Computed values

Pb3O(BO3)F in Pbcm by r2SCAN+rVV10 => formation energy per atom -1.90 eV atom⁻¹
intermetallic Y10NiCd3 in P63/mmc by DFT (r2SCAN) => formation energy per atom -0.26 eV atom⁻¹